{"compound": "bare TiN(100)", "system": "surface Ti atom (bonded to 5 N, and to S of the adsorbate; 0.1 Å below the adsorbate-free surface's top heavy atom) beside intact adsorbed HexSH, coverage 0.86 per nm²", "method": "r2SCAN+rVV10", "smallest bond length d(Ti–N) [Å]": 2.07, "maximum Ti–N bond length [Å]": 2.13, "d(Ti–S_ads) [Å]": 2.69}